| Compound | Space group | Method | Mean electronic relative permittivity | Long-wavelength refractive index (mean over directions) |
|---|---|---|---|---|
| Mg2Sb2O7 | C2/m | PBEsol | 3.555 | 1.885 |